First-principles data

SevenNet-0 (machine-learned potential) run on Zr4Ru [R-3m, No. 166] (remark: doubtful: it relaxed to a cell whose proportions differ from the given one's by over 8%) finished: V/N = 21.1 Å³/atom
PET-OMat-S (machine-learned potential) run on Na2Cu2CrTe4 [C2/m, No. 12] finished: V/N = 24.5 Å³/atom
AM05 run on Ti4GaSiC2 [P-6m2, No. 187], on the lattice of Ti4CdSiC2 finished: density of states N(E) averaged over approximately EF ± 0.2 eV = 0.396 states/eV per atom
MVS run on V7Fe [I4/mmm, No. 139] finished: density of states N(E) averaged over approximately EF ± 0.2 eV = 1.086 states/eV per atom